DFT-PBE run on TaVC2 (space group P4/mmm), (110) surface, 4.4 Å film finished: work function = 3.54 eV
PBE+D3(BJ) run on ordered Ba0.5Ca0.5Si2(110) slab (space group C222_1, no. 20), d_slab = 19.5 Å finished: work function = 2.68 eV